Simulation summary

According to HSE06@PBE, the (100) surface plane of polar orthorhombic zirconium(IV) oxide (8.0 Å film) (remark: doubtful: the cells may differ in a second way, such as a distortion that only some of them made, so their differences needn't come from the stated change) has an electron affinity of 2.8 eV. Measurements on ZrO2 (phase not stated) find an electron affinity of 2.5 eV.
According to DFT (PBE), a substitutional P impurity (PC) in a sheet of C (carbon) (1 in 32) has an electron affinity of 4.2 eV.
According to HSE06@PBE, the (110) surface plane of Pb$_2$SeTe (P4mm, tetragonal) (9.5 Å film) has an electron affinity of 3.8 eV.
At the DFT (PBE) level, the (110) surface plane of zinc blende SiGe (F$\bar{4}$3m, cubic) (5.9 Å film, hydrogen-capped) shows an electron affinity of 3.2 eV.
At the PBE0@PBE level, an ultrathin sheet of BiSb$_3$Se$_4$Te$_2$ shows an electron affinity of 4.4 eV.
According to HSE06@PBE, an ultrathin sheet of InBiSe$_3$ (C2/m, monoclinic) (2 layers) has an electron affinity of 5.0 eV.
At the DFT (PBE) level, the (110) surface plane of HfSiO$_4$ (hafnium(IV) silicate) (F$\bar{4}$3m, cubic) (11.7 Å film) shows an electron affinity of 4.8 eV.
According to revPBE+D3, the (100) surface plane of GeSnO$_4$ (Cmmm, orthorhombic) (13.1 Å film) has an electron affinity of 7.1 eV.
At the r²SCAN+D3(BJ) level, an ultrathin sheet of GaInSSe (R3m, rhombohedral) (1 layer) (remark: doubtful) shows an electron affinity of 3.8 eV.
According to PBEsol+D3, the (100) surface plane of AlGaInSb$_3$ (Imm2, orthorhombic) (8.9 Å film) has an electron affinity of 3.8 eV.
At the hybrid DFT (HSE06) level, the (110) surface plane of Pb$_4$SSe$_3$ (P4/mmm, tetragonal) (9.1 Å film) shows an electron affinity of 3.4 eV.
At the revPBE+D3(BJ) level, a sheet of InGa2AlS6 (Cm) (2 layers) (remark: doubtful) shows an electron affinity of 5.2 eV.
At the DFT (PBEsol) level, the (110) surface plane of MgO (magnesium monoxide) (16.4 Å film) shows an electron affinity of 2.5 eV. Experimentally, MgO (Fm-3m) has an electron affinity of 1 eV.
According to PW91, an ultrathin sheet of ZrHf$_3$SSe$_7$ (Cm, monoclinic) (2 layers) has an electron affinity of 5.2 eV.
At the DFT (PBE) level, the (001) surface plane of HfBa$_2$O$_4$ (I4/mmm, tetragonal) (13.5 Å film) shows an electron affinity of 1.0 eV.
At the DFT (PBEsol) level, a sheet of BAs shows an electron affinity of 4.2 eV.
At the DFT (PBE) level, the (11$\bar{2}$0) surface plane of B$_2$NP (R3m, rhombohedral) (5.8 Å film) shows an electron affinity of 4.0 eV.
At the r²SCAN+D3(BJ) level, the (11$\bar{2}$0) surface plane of MgGeN$_2$ (magnesium germanium nitride) (R3m, rhombohedral) (8.0 Å film) shows an electron affinity of 4.1 eV.
At the vdW-DF-C09 level, an ultrathin sheet of P (elemental phosphorus) (under +0.8% of biaxial strain in its plane) shows an electron affinity of 4.1 eV.
At the DFT (r2SCAN) level, the (110) surface plane of chalcopyrite cadmium tin diarsenide (I$\bar{4}$2d, tetragonal) (4.3 Å film) shows an electron affinity of 4.2 eV. Experiment gives CdSnAs2 (I-42d) an electron affinity of 4.9 eV.
According to DFT (PBE), the (100) surface plane of Ge$_5$Si (Imm2, orthorhombic) (8.1 Å film, hydrogen-capped) has an electron affinity of 3.5 eV.
According to DFT (LDA), an ultrathin sheet of SnSSe (P3m1, trigonal) (4 layers) (remark: doubtful) has an electron affinity of 5.9 eV.
According to DFT (LDA), a thin film exposing the (110) face of TlI (thallium monoiodide) (about 15 Å thick, with K for the outermost Tl) has an electron affinity of 3.2 eV.
According to AM05, the (100) surface of HInO2 (Pmn21) (8.2 Å film) has an electron affinity of 4.6 eV.